DFT results

[r2SCAN+rVV10] a 2-atom Ta cluster on a free monolayer of MoS2, with one top S in 16 missing, lowest flat-lying form (remark: the flat form isn't level): smallest Ta-Ta separation within the cluster = 2.45 Å, distance to the nearest surface S atom = 2.41 Å, cluster net charge from Bader analysis = 1.42 e, net spin magnetization of the cluster by Hirshfeld partitioning = 1.3 μB, E_adh (vs. isolated cluster at its as-adsorbed geometry, positive if bound) = 7.94 eV
[PBEsol] Ta6 cluster adsorbed on the bare TiN(111) surface with Ti termination, lowest heaped or upright form (remark: the slab's magnetism may be an artefact): smallest Ta-Ta separation within the cluster = 2.59 Å, distance to the nearest surface Ti atom = 2.57 Å, cluster net charge from Bader analysis = -2.25 e, net spin magnetization of the cluster by Hirshfeld partitioning = 0.0 μB, E_adh (vs. isolated cluster at its as-adsorbed geometry, positive if bound) = 20.14 eV
[r2SCAN+rVV10] a 4-atom Ta cluster on bare monoclinic HfO2(-111), lowest flat-lying form: smallest Ta-Ta separation within the cluster = 2.42 Å, distance to the nearest surface O atom = 2.09 Å, cluster net charge from Bader analysis = 1.23 e, net spin magnetization of the cluster by Hirshfeld partitioning = 0.0 μB, E_adh (vs. isolated cluster at its as-adsorbed geometry, positive if bound) = 9.48 eV
[r2SCAN+rVV10] Ta_2 cluster on the clean α-Al2O3(0001) surface, lowest flat-lying form: smallest Ta-Ta separation within the cluster = 2.43 Å, distance to the nearest surface O atom = 2.09 Å, cluster net charge from Bader analysis = 0.93 e, net spin magnetization of the cluster by Hirshfeld partitioning = 1.1 μB, E_adh (vs. isolated cluster at its as-adsorbed geometry, positive if bound) = 5.75 eV
[r2SCAN+rVV10] Ta4 cluster adsorbed on the bare WC(0001) surface with W termination, lowest heaped or upright form: smallest Ta-Ta separation within the cluster = 2.46 Å, distance to the nearest surface W atom = 2.72 Å, cluster net charge from Bader analysis = 0.73 e, net spin magnetization of the cluster by Hirshfeld partitioning = 0.0 μB, E_adh (vs. isolated cluster at its as-adsorbed geometry, positive if bound) = 14.38 eV
[PBEsol] cluster of 2 Ta atoms on adsorbate-free tetragonal W2N(001) isostructural with β-Mo2N, lowest flat-lying form (remark: the surface is metastable, as it has a lower form): smallest Ta-Ta separation within the cluster = 2.71 Å, distance to the nearest surface N atom = 2.00 Å, cluster net charge from Bader analysis = 0.75 e, net spin magnetization of the cluster by Hirshfeld partitioning = 0.0 μB, E_adh (vs. isolated cluster at its as-adsorbed geometry, positive if bound) = 11.63 eV
[r2SCAN+rVV10] Ta_5 cluster on the clean MgO(100) surface, lowest flat-lying form (remark: the flat form isn't level): smallest Ta-Ta separation within the cluster = 2.32 Å, distance to the nearest surface O atom = 2.06 Å, cluster net charge from Bader analysis = -0.17 e, net spin magnetization of the cluster by Hirshfeld partitioning = 1.0 μB, E_adh (vs. isolated cluster at its as-adsorbed geometry, positive if bound) = 6.23 eV
[PBEsol] 5-atom tantalum cluster on the (0001) surface of titanium, lowest flat-lying form (remark: the program warned about an electronic state; the slab's magnetism may be an artefact): smallest Ta-Ta separation within the cluster = 2.67 Å, distance to the nearest surface Ti atom = 2.55 Å, net spin magnetization of the cluster by Hirshfeld partitioning = 0.0 μB, E_adh (vs. isolated cluster at its as-adsorbed geometry, positive if bound) = 21.33 eV